First-principles data

When MnIrCoAl (space group No. 216) is calculated with HSE06 hybrid DFT, the density of states within about 0.4 eV of the Fermi level is 0.443 states/eV per atom, the spin polarisation near the Fermi level is -39.42 % and the largest spin moment on one atom is 3.820 μB. We ran DFT (PBEsol) on BaEu2Cu6Al3 (space group C2/m) (+3.6% biaxial strain in the (010) plane, other dimensions held) and found that its density of states within about 0.4 eV of the Fermi level is 1.482 states/eV per atom, its spin polarisation near the Fermi level is 65.36 %, its largest spin moment on one atom is 6.797 μB, its energy relative to the unstrained cell is 20.57 meV/atom and its mean in-plane stress, positive in tension is 4.140 GPa. We ran r2SCAN+SOC on Ba3CaTi4O10 (space group No. 139) (on the lattice of Ba3EuTi4O10) (remark: doubtful: the cells may be in different spin or electronic states, so their differences needn't come from the stated change) and found that its density of states within about 0.4 eV of the Fermi level is 0.349 states/eV per atom. When Fe5Co2Ni (space group No. 123) is calculated with SOGGA11, the density of states within about 0.4 eV of the Fermi level is 1.088 states/eV per atom, the spin polarisation near the Fermi level is -46.64 % and the largest spin moment on one atom is 2.550 μB.